r2SCAN on HSE06 geometries predicts that a substitutional B dopant neighboring a substitutional Al dopant in diamond (C) (charge +1, spin 1/2, about Cs symmetry, nucleus: Al with 3 C at 1.80 to 1.84 Å and 1 B at 1.92 Å, part of the defect, 1.84 Å from the atom with the most spin) (remark: probably depends on the cell's size) has an integrated spin magnetization in the atom's Voronoi volume of 0.037 electrons.
LAK ΔSCF on r2SCAN geometries predicts that an O atom (neighbours Zn at 2.03 Å (which has 4 O), In at 2.15 Å (6 O), In at 2.15 Å (6 O), In at 2.39 Å (6 O)) in a-In-Zn-O (cation ratio In:Zn = 5:1) (melt-quench model no. 4, without defects) (remark: not checked against measurements; a learned potential made the glass) has an O 1s binding energy relative to the average for oxygen in the defect-free film of -0.20 eV.
DFT-r2SCAN predicts that an O atom (bonded to 1 In and 2 Ga; to 2 In and 2 Ga without the defect; 3.22 Å from the defect) at an O vacancy with one H 2.7 Å away (charge -1; as H on metal; the missing O was bonded to 2 In and 1 Ga; the metals nearest to the vacant site are In at 1.5 Å, Ga at 1.7 Å, In at 2.9 Å, Zn at 3.2 Å and In at 3.3 Å) in amorphous InGaZnO_x (In/Ga/Zn molar ratio 3/1/1) (remark: not checked against measurements; a learned potential made the glass; metals trap two of the electrons, and in HSE06 such forms are almost never as stable as charge +1; includes a lasting rearrangement of the glass; without the cell's charged background, about 0.2 eV higher per unit of positive charge; with the core hole its sign may differ) has an initial-state O 1s binding energy relative to the average for oxygen in the defect-free film of 0.49 eV and an initial-state O 1s core-level shift (CLS) from the same atom's binding energy in the pristine structure of -0.12 eV.
DD-PBE0 on HSE06 geometries gives a Cr interstitial defect neighboring a substitutional Ga dopant in diamond cubic Si (charge +1, spin 2, about Cs symmetry, nucleus: Cr with 1 Ga at 2.46 Å and 9 Si at 2.52 to 2.82 Å, part of the defect and with the most spin) (remark: not checked against measurements) a C_Q(⁵³Cr) of 13.5 MHz.
DFT-r2SCAN predicts that C on O's site in MgZnO2 (space group Pmc21) (an ordered alloy, on the 2a site with 2 Mg + 2 Zn neighbours at a mean 1.98 Å) has a nearest-neighbour C–O distance, charge state +6 of 1.30 Å, an off-center displacement of C (charge state +6) of 2.10 Å, a nearest-neighbour C–O distance, charge state +4 of 1.29 Å, an off-center displacement of C (charge state +4) of 2.05 Å, a nearest-neighbour C–O distance, charge state +2 of 1.30 Å and an off-center displacement of C (charge state +2) of 2.38 Å.
optB88-vdW//rev-vdW-DF2 gives CH3CH2CH2(ads) → CH3CHCH2(ads) + H(ads) on CoSi2(110) with mixed Co/Si termination (remark: the same calculation in rev-vdW-DF2 missed its lab check) a forward barrier E_a,fwd, referenced to the adsorbed reactant of 0.84 eV.
r2SCAN+rVV10 gives the band of the umbrella of CH3 bonded to O (2 modes per cell) at the reacting site after the step O-Hf(OMe)3* + H2S → O-Hf(OMe)2(SH)* + MeOH (earlier: Hf(OMe)4 monomer binds at O-H and loses OMe as MeOH) on α-cristobalite SiO2(101) surface with 4.9 single silanol groups per nm² (in-plane cell area of 1.6 nm²) (remark: not checked against measurements; the product may have lower forms) an infrared intensity I_⊥ (per cell, field perpendicular to the surface plane) of 0.1 km/mol.
ωB97X-D3(BJ) predicts that gaseous VH(OEt)3 (name: triethoxohydridovanadium) has a lowest Hirshfeld spin population on one ethoxo ligand of 0.00 and a highest Hirshfeld spin population on one ethoxo ligand of 0.05.
PBEsol ΔSCF on HSE06 geometries predicts that an O atom (bonded to 1 H at 0.98 Å and 2 Zr at 2.21 to 2.31 Å; bonded to the added H; 5.4 Å into the amorphous ZrO2 from the interface) at interstitial H (charge +1; 5.1 Å into the amorphous ZrO2 from the interface) in a stack of amorphous ZrO2 on amorphous Al2O3 (remark: atoms' shifts narrowly missed their lab check; one small model of the interface; includes a wider rearrangement of the stack) has a ΔE_B(O 1s) referenced to the average line position inside the a-ZrO2 layer without the defect of 1.21 eV, an O 1s initial-state shift with respect to the average binding energy in the interior of the amorphous ZrO2 without the defect of 0.57 eV and an O 1s CLS, screening part (ref. mean line inside defect-free a-ZrO2) of 0.64 eV.
DFT-r2SCAN predicts that a Ga atom (with a share of the trapped electrons; neighbours O at 1.86, 1.87 and 2.03 Å; nearest metal Ga at 2.60 Å; 2.44 Å from the defect) at interstitial H (charge -1; as a hydroxyl; nearest metals Ga at 2.4 Å, Ga at 2.4 Å, Ga at 2.5 Å, In at 2.6 Å and Ga at 2.8 Å) in amorphous InGaZnO_x (In/Ga/Zn molar ratio 1/4/1) (remark: not checked against measurements; a learned potential made the glass; metals trap two of the electrons, and in HSE06 such forms are almost never as stable as charge +1; includes a lasting rearrangement of the glass; without the cell's charged background, about 0.2 eV higher per unit of positive charge; with the core hole its sign may differ) has an initial-state Ga 1s binding energy relative to the average for gallium in the defect-free film of -0.03 eV and an initial-state Ga 1s core-level shift (CLS) from the same atom's binding energy in the pristine structure of 0.21 eV.
DFT-PBEsol gives vacancy-assisted diffusion of substitutional Zn on Ni sites in fcc Ni (path: the lowest for long-range travel) (remark: the same calculation in RPBE missed its lab check) a migration volume (positive if pressure raises the barrier) of 1.6 Å3, a minimum ∂E_m/∂ε_biax over orientations, (111) plane, tensile strain positive of -33 meV/%, a rate of change of the diffusion barrier with equibiaxial tensile strain in the (111) plane, highest value over orientations of -31 meV/%, a minimum strain derivative of the migration barrier over orientations, uniaxial stress along [100] (tensile strain positive) of -87 meV/% and a maximum strain derivative of the migration barrier over orientations, uniaxial stress along [100] (tensile strain positive) of 42 meV/%.
DD-PBE0 on r2SCAN geometries gives an extra Bi atom in hydrogenated amorphous silicon nitride (SiN:H) with 20% H (mean over cells' lowest sites) (remark: not checked against measurements; the glass is a bond-switching model; the guest binds to a flaw of the glass in some cells) a charge-state transition level (+3/+2) referenced to the VBM of 1.52 eV, a charge-state transition level (+2/+1) referenced to the VBM of 2.12 eV, a charge-state transition level (+1/0) referenced to the VBM of 2.71 eV and a charge-state transition level (0/-1) referenced to the VBM of 3.34 eV.
DFT-r2SCAN predicts that Nb migration by the vacancy mechanism in RuAl (space group Pm-3m) (starting from Nb on Ru's site and a vacancy of Ru, whose lowest pair has Nb moved to Al's site) has a Bader charge on Nb at the saddle point of 1.08 e, a transition-state niobium magnetic moment of 0 Bohr magnetons, a V_rel (saddle point) of 11.3 Å3, a minimum Nb-Ru distance at the transition state of 2.39 Å and a minimum Nb-Al distance at the transition state of 2.81 Å.
DFT-PBEsol predicts that the band of the C-C stretch of CH bonded to two C and Pt (mixed with the bend of CH bonded to two C and Pt; C-C stretch of CH3 bonded to C; the highest in wavenumber of 3 such; one mode per cell) at the reacting site after the step Pt(MeCp)Me3 → Pt(MeCp)Me2* + Me* on Ru(0001), with a quarter layer of O in hcp hollows (2×2) (1.0 nm² cell) (remark: such values missed their lab check in r2SCAN+rVV10; the product may have lower forms) has a harm. freq. of 1478 cm-1.
RPBE + harmonic transition-state theory on rescaled r2SCAN geometries and vibrations gives C migration by the interstitial mechanism in Au (space group Fm-3m) (remark: the same calculation in r2SCAN missed its lab check on diffusivities) a log10 of the diffusion coefficient in m²/s at 100 °C of -13.2, a log10 of the diffusion coefficient in m²/s at 400 °C of -10.1, a log10 of the diffusion coefficient in m²/s at 800 °C of -8.6, a diffusion activation energy Q (from the slope of the Arrhenius plot at 400 °C) of 0.52 eV and a log10 of the diffusion pre-exponential factor D_0 (m²/s) at 400 °C of -6.2.
harmonic transition-state theory on r2SCAN+rVV10//rev-vdW-DF2 gives CH3C(O)CHCCH* dissociation into CH2C(O)CHCCH* + H* on ScSi(010) (Sc/Si termination, c < a < b setting) (remark: the same calculation in rev-vdW-DF2 missed its lab check on barriers) a log10 of the rate constant of the forward reaction in s⁻¹ at 200 °C of 1.9, a log10 of the rate constant of the forward reaction in s⁻¹ at 300 °C of 3.7, a log10 of the rate constant of the forward reaction in s⁻¹ at 400 °C of 5.0 and a log10 of the backward rate constant in site⁻¹ s⁻¹ at 300 °C and unit coverages of 4.6.
DD-PBE0 on HSE06 geometries predicts that S on O's site in β-Ga2O3 (space group C2/m) (charge +3, spin 1/2, on the O site with 3 Ga at a mean 1.91 Å, about C1 symmetry, nucleus: O with 3 Ga at 1.85 to 1.97 Å, 2.82 Å from the atom with the most spin) (remark: this charge is never the stable one) has a ¹⁷O isotropic hyperfine coupling constant of -13.7 MHz, a ¹⁷O dipolar hyperfine coupling T (A∥ = a_iso + 2T) of -9.46 MHz, a ¹⁷O quadrupolar coupling constant C_Q of 5.84 MHz and an integrated spin magnetization in the atom's Voronoi volume of 0.056 electrons.
PBEsol ΔSCF on r2SCAN+rVV10 geometries gives a surface Hf atom (bonded to 6 O, and to O of the adsorbate; 1.6 Å below the adsorbate-free surface's top heavy atom) beside the adsorbed product of the step O-Sn(NMe2)3* + H2O → O-Sn(NMe2)2(OH)* + HNMe2 (earlier: Sn(NMe2)4 binds at O-H and loses NMe2 as HNMe2) on HfO2(-111) (monoclinic, hydroxylated, 2.3 terminal OH nm⁻² + 2.3 bridging OH nm⁻²) (θ = 0.76 nm⁻²) (remark: its lab check passed, but had no case like this; its calibration, in a metal, may not carry over; the product may have lower forms; less sure for a transition metal in a compound) a Hf 4f7/2 BE (vs. E_vac of the adsorbate-free surface, one-point calibration to experiment) of 21.14 eV.
rev-vdW-DF2 gives Ni(CO)4 adsorbed on the Al-terminated Ni2Al3(10-11) surface (remark: this method missed its lab check) a ΔE_ads (negative for stable adsorption) of -2.14 eV and a formation energy relative to Ni(s), CH4(g), H2O(g) and H2(g) of 6.01 eV.
rev-vdW-DF2 on r2SCAN+rVV10 geometries gives the reaction Ge-Ge + HF → Ge-F + H-Ge of one molecule with one Ge-Ge bond in GeSe (amorphous) (reacting bond 2.62 Å long, chosen for a low transition-state energy, attacked atom Ge bonded to 2 Se and 2 Ge, leaving atom Ge bonded to 1 Se and 2 Ge, angles 81° and 101° to the bond) (remark: barely checked against measurements; a learned potential made the glass; other bonds change too; probably about 0.2 eV too low, to judge by coupled cluster on molecules) a saddle-point energy (isolated molecule + pristine glass taken as zero) of 0.95 eV and a reaction barrier measured from the molecule's most stable state beside the bond of 0.66 eV.
DD-RSH-CAM gives substitutional Ru on the Pb site in rock-salt PbSe (space group Fm-3m, no. 225) a nearest-neighbour Ru–Se distance, charge state +1 of 2.54 Å, an off-center displacement of Ru (charge state +1) of 0.06 Å, a nearest-neighbour Ru–Se distance, charge state 0 of 2.55 Å and an off-center displacement of Ru (charge state 0) of 0.04 Å.
DD-r2SCAN + one-dimensional multiphonon theory with HSE06 coupling gives La on Ca's site in CaF2 (space group Fm-3m) (net spin 0 μB at charge +1 and 1 μB at charge 0) (remark: from an extrapolated curve; near or past the s-wave limit, so it only shows fast capture; such values missed their lab check badly, and real capture can be far faster) a direct non-radiative multiphonon capture cross-section for electrons at room temperature, defect initially in charge state +1 of 4.4e-13 cm².
r2SCAN+rVV10//rev-vdW-DF2 gives the reaction Si3H8* → SiH3SiH2* + SiH3* on Ni/Si-terminated NiSi(111) precovered with 1.9 (EtCp) per nm² (in-plane cell area 1.54 nm²) (remark: the same calculation in rev-vdW-DF2 missed its lab check on clean surfaces' barriers; the barrier may be too high, as the path starts above the reactants' lowest state; the saddle has no imaginary mode on a rigid slab; an earlier saddle may be higher) a forward barrier E_a,fwd, referenced to the adsorbed reactant of 0.78 eV, an E_a,rev (from separately adsorbed products) of 2.20 eV and a saddle-point energy with respect to the gaseous reactant of -0.01 eV.
RPBE on PBEsol geometries gives Bi on Pt's site at the 1/2⟨110⟩ 60° dislocation in Pt (space group Fm-3m, no. 225) (slip vector 1/2⟨110⟩ on (111), line sense along ⟨110⟩, one defect per 8.3 Å of dislocation length) (remark: the same calculation in r2SCAN missed its lab check in other metals) a dislocation binding energy E_b (E_b > 0 means attraction) of 1.02 eV.
ωB97X-D3(BJ) predicts that gaseous CrO2H(NMe2)⁺ (doublet, rearranged, cation of: (dimethylamido)hydridodioxochromium) has a minimum Cr-O distance of 1.518 Å, a minimum Cr-H distance of 2.540 Å and a distance between Cr and N of 1.889 Å.
DFT-r2SCAN predicts that a Ga atom (bonded to 5 O; 3.63 Å from the defect) at an O vacancy holding two H (charge 0; as two H on metals; the missing O was bonded to 3 Ga; nearest metals Ga at 1.9 Å, Ga at 2.0 Å, Ga at 2.1 Å, Ga at 3.7 Å and Ga at 3.9 Å) in a-In-Ga-O (cation ratio In:Ga = 1:5) (remark: not checked against measurements; a learned potential made the glass; with the core hole its sign may differ) has an initial-state Ga 1s binding energy relative to the average for gallium in the defect-free film of 0.25 eV and an initial-state Ga 1s core-level shift (CLS) from the same atom's binding energy in the pristine structure of -0.03 eV.
rev-vdW-DF2 gives Al(CH3CH(CH2)CH3)3 adsorbed on Al-terminated θ-CuAl2(001) precovered with 2.7 (Cp) per nm² (in-plane cell area 1.83 nm²) (remark: this method missed its lab check on clean surfaces) a ΔE_ads (negative for stable adsorption) of -1.21 eV.
LAK on r2SCAN geometries predicts that an O atom (bonded to 2 In and 2 Ga at 1.90 to 2.34 Å) in amorphous In-Ga oxide (In:Ga = 1:1) (defect-free, quenched sample 6) (remark: such values missed their lab check; a learned potential made the glass) has a ¹⁷O quadrupole coupling constant (C_Q) of 4.29 MHz.
r2SCAN+rVV10 predicts that an F atom (in a molecule with no bond to the surface; bonded to C; one of 6 alike) of intact adsorbed hexafluoroacetylacetone (enol) on amorphous Si3N4 slab terminated by NH2 (4.3 nm⁻²) and NH (4.3 nm⁻²) (θ = 0.86 nm⁻²) (remark: one small patch, and a learned potential made the glass; the surface is metastable, as it has a lower form; at best metastable, as a reacted form is lower) has a d(F–C) of 1.35 Å and a z − z(top heavy atom of the adsorbate-free surface) of 1.7 Å.
r2SCAN+rVV10//rev-vdW-DF2 gives Ti(CH3) adsorbed on Si/Ti-terminated Ti5Si3(0001) (remark: the same calculation in rev-vdW-DF2 missed its lab check; run without spin, with rev-vdW-DF2's change with spin added; the program warned about an electronic state) a reaction energy of formation from solid titanium, gaseous CH4 and gaseous H2 of -0.23 eV.
DFT-r2SCAN gives an O atom (bonded to 2 Ga and 2 Zn; 2.91 Å from the defect) at an O vacancy holding two H (charge +2; as one H on metal and a hydroxyl; the missing O was bonded to 2 Ga and 1 Zn; nearest metals Ga at 1.9 Å, Ga at 1.9 Å, Ga at 2.9 Å, Zn at 3.0 Å and Zn at 3.3 Å) in a-Ga-Zn-O (cation ratio Ga:Zn = 1:2) (remark: not checked against measurements; a learned potential made the glass; without the cell's charged background, about 0.2 eV higher per unit of positive charge; with the core hole its sign may differ) an initial-state O 1s binding energy relative to the average for oxygen in the defect-free film of -0.21 eV and an initial-state O 1s core-level shift (CLS) from the same atom's binding energy in the pristine structure of -0.05 eV.
DFT-r2SCAN gives an O atom (bonded to 2 In, 1 Ga and 1 Zn; 3.15 Å from the defect) at interstitial H (charge -1; as H on metal; nearest metals In at 1.8 Å, In at 1.9 Å, Zn at 3.0 Å, In at 3.2 Å and Ga at 3.2 Å) in amorphous In-Ga-Zn oxide (In:Ga:Zn = 3:2:1) (remark: not checked against measurements; a learned potential made the glass; usually not the lowest form at this charge; includes a lasting rearrangement of the glass; without the cell's charged background, about 0.2 eV higher per unit of positive charge; with the core hole its sign may differ) an initial-state O 1s binding energy relative to the average for oxygen in the defect-free film of 0.24 eV and an initial-state O 1s core-level shift (CLS) from the same atom's binding energy in the pristine structure of 0.04 eV.